## cubic La6NOSn2 [Fm-3m, cubic]
SevenNet-l3i5 (machine-learned potential) results
vt (polycrystal): 1.586 km/s
Debye temperature from elastic constants: 178.4 K

## rhombohedral CoFe4Zr [R3m, rhombohedral]
MACE-MPA-0 (machine-learned potential) results
vt (polycrystal): 2.909 km/s
Debye temperature from elastic constants: 408.4 K

## monoclinic Cu3In2O6Sc [C2/m, monoclinic]
r²SCAN results
vt (polycrystal): 2.605 km/s
Debye temperature from elastic constants: 367.4 K

## Ca3SnSe4 [Cmmm]
GGA-PBEsol results
vt (polycrystal): 2.651 km/s
Debye temperature from elastic constants: 296.2 K

## monoclinic Al2La2S3Se [Pm, monoclinic]
GGA-PBEsol results
vt (polycrystal): 3.010 km/s
Debye temperature from elastic constants: 358.1 K

## rhombohedral ordered Ga0.4Al0.6N [R3m, rhombohedral]
GGA-PBEsol results
vt (polycrystal): 5.036 km/s
Debye temperature from elastic constants: 752.8 K

## orthorhombic GeMoTi [Pmm2, orthorhombic]
GGA-PBEsol results
vt (polycrystal): 3.074 km/s
Debye temperature from elastic constants: 413.4 K

## Zr4C3O [Pm-3m]
HSE results
vt (polycrystal): 5.189 km/s
Debye temperature from elastic constants: 732.9 K

## monoclinic Pb4SSe2Te [Cm, monoclinic]
GGA-PBEsol results
vt (polycrystal): 1.876 km/s
Debye temperature from elastic constants: 202.5 K

## monoclinic magnesium pyrovanadate (Mg2V2O7) [C2/m, monoclinic]
r²SCAN results
vt (polycrystal): 3.825 km/s
Debye temperature from elastic constants: 557.1 K

## monoclinic IrP2RhS2 [P21, monoclinic]
MACE-MPA-0 (machine-learned potential) results
vt (polycrystal): 3.725 km/s
Debye temperature from elastic constants: 491.9 K

## tetragonal GaOSc2Ti [P4/mmm, tetragonal]
GGA-PBEsol results
vt (polycrystal): 3.730 km/s
Debye temperature from elastic constants: 500.4 K

## monoclinic Al2Au3Mg4Pd [C2, monoclinic]
MACE-MPA-0 (machine-learned potential) results
vt (polycrystal): 1.946 km/s
Debye temperature from elastic constants: 244.8 K

## rhombohedral BaF6Mo [R-3, rhombohedral]
GGA-PBEsol results
vt (polycrystal): 2.041 km/s
Debye temperature from elastic constants: 238.5 K

## monoclinic BiLi2O4Sb [P2/m, monoclinic]
GGA-PBEsol results
vt (polycrystal): 1.677 km/s
Debye temperature from elastic constants: 240.7 K

## tetragonal ordered Pd2Si0.25Ge0.75 [I4mm, tetragonal]
PET-OMat-S (machine-learned potential) results
vt (polycrystal): 1.782 km/s
Debye temperature from elastic constants: 240.2 K

## monoclinic AlBIn4Ir4 [C2/m, monoclinic]
GGA-PBEsol results
vt (polycrystal): 2.311 km/s
Debye temperature from elastic constants: 302.2 K

## monoclinic Al3Ge4La4Pt [C2, monoclinic]
PET-OMAD-S (machine-learned potential) results
vt (polycrystal): 2.251 km/s
Debye temperature from elastic constants: 264.0 K

## tetragonal Cu2PdPt5 [I4/mmm, tetragonal]
GGA-PBEsol results
vt (polycrystal): 2.165 km/s
Debye temperature from elastic constants: 299.9 K

## BaN6 [Fddd]
optPBE-vdW results
vt (polycrystal): 1.937 km/s
Debye temperature from elastic constants: 249.9 K

## orthorhombic OSY [Cmce, orthorhombic]
GGA-PBEsol results
vt (polycrystal): 3.419 km/s
Debye temperature from elastic constants: 449.4 K

## monoclinic PdPtTa10 [C2/m, monoclinic]
GGA-PBEsol results
vt (polycrystal): 2.068 km/s
Debye temperature from elastic constants: 268.9 K

## orthorhombic ordered V3Mo0.5W1.5 [Amm2, orthorhombic]
PET-OMAD-S (machine-learned potential) results
vt (polycrystal): 1.970 km/s
Debye temperature from elastic constants: 276.0 K

## cubic Cd3In4MgPt4 [P-43m, cubic]
PET-OMAD-S (machine-learned potential) results
vt (polycrystal): 1.348 km/s
Debye temperature from elastic constants: 164.1 K

## orthorhombic CMoNTa [Pmm2, orthorhombic]
GGA-PBEsol results
vt (polycrystal): 4.601 km/s
Debye temperature from elastic constants: 693.5 K

## monoclinic KO2SrTl [C2/m, monoclinic]
rVV10 results
vt (polycrystal): 1.920 km/s
Debye temperature from elastic constants: 229.4 K

## triclinic AlGa3O4P4Zn4 [P1, triclinic]
MACE-MPA-0 (machine-learned potential) results
vt (polycrystal): 2.840 km/s
Debye temperature from elastic constants: 377.4 K

## monoclinic BrTeTl3 [C2/m, monoclinic]
rVV10 results
vt (polycrystal): 0.782 km/s
Debye temperature from elastic constants: 79.12 K

## Li2CaSnTe2Se2 [Fmm2]
GGA-PBEsol results
vt (polycrystal): 1.512 km/s
Debye temperature from elastic constants: 171.6 K

## orthorhombic Al2STe2 [Imm2, orthorhombic]
GGA-PBEsol results
vt (polycrystal): 2.055 km/s
Debye temperature from elastic constants: 221.8 K

## monoclinic Al3Ba2Cu6Sr [C2/m, monoclinic]
MACE-MPA-0 (machine-learned potential) results
vt (polycrystal): 2.240 km/s
Debye temperature from elastic constants: 261.2 K

## orthorhombic AuS3SrY [Cmcm, orthorhombic]
GGA-PBEsol results
vt (polycrystal): 1.735 km/s
Debye temperature from elastic constants: 207.9 K